First-principles data

tetragonal Mg₁₄CdZnO₁₆ (P4/mmm)
functional: HSE06
net spin moment: 0.0 μ_B/atom

monoclinic Cu₂ZnSiTe₂S₂ (C2), substitutional Tl impurity at the Zn site
functional: r2SCAN, against HSE06's band edges
depth of the donor charge transition level from the CBM: 1.03 eV
acceptor ionization energy: 0.93 eV
depth ΔE of the deepest defect level from the closer of E_c and E_v: 0.85 eV
defect luminescence band maximum: 0.69 eV
classical capture barrier height in the configuration coordinate diagram: 0.49 eV